DFT results

SrSnS₃ [Pnma, no. 62] by r²SCAN => average Bader volume per Sr atom 18.5 Å³, average Bader volume per Sn atom 14.8 Å³, average Bader volume per S atom 27.2 Å³
Ca2AuSb [P4/mmm] by r2SCAN+rVV10 => total DOS at the Fermi energy calculated with SOC 0.28 per eV per atom
ZnV₄(PO₄)₆ [P1̄, no. 2] by r2SCAN+U => largest magnetic moment from the spin density integrated over an atomic sphere 0.83 Bohr magnetons
Hf4IrSi [P4/mcc] by r²SCAN => bare Drude plasma energy 2.59 eV, minimum unscreened ħω_p over polarizations 2.28 eV, lowest plasmon frequency 16.31 eV, LSPR quality factor −ε′/ε″ (λ = 633 nm) 0.10, total solar absorptance of an opaque surface 42 %, luminous transmittance of a 10 nm thick film 27 %
zirconium(IV) oxide (ZrO₂) [C2/m, no. 12] by r²SCAN => hole effective mass along a direction 16° from [101] 3.8 m_e, effective mass of holes in the b direction 6.7 m_e, hole effective mass along a direction 19° from [101̄] 14 m_e
C₈H₁₀Br₂Cl₄N₆O₂Pd [P1̄, no. 2] by r2SCAN+rVV10 shifted to the HSE06 gap => lowest photon energy with direct absorption coefficient α_dir ≥ 1 μm⁻¹ 3.45 eV, theoretical absorption edge offset above Eg 0.10 eV, lowest photon energy with direct absorption coefficient α_dir ≥ 10 μm⁻¹ 4.37 eV, α_dir(589 nm) 0.00 per μm, ideal PCE at 0.5 μm absorber thickness (direct transitions only) 1.3 %
Y₂Au₅Al₈Si₂ [Cmmm, no. 65] by r²SCAN => 400–700 nm absorption cross section per volume of a sphere in water in the small-particle limit 20 μm²/μm³, 700–1350 nm absorption cross section per volume of a sphere in water in the small-particle limit 5.2 μm²/μm³
Y₄Ir₂Ga [R3̄m, no. 166] by r²SCAN => shear elastic modulus 30.7 GPa, elastic modulus 83.2 GPa, Poisson's ratio 0.35, density 8.29 g/cm³, bulk modulus of elasticity 95.0 GPa, universal anisotropy factor AU 0.80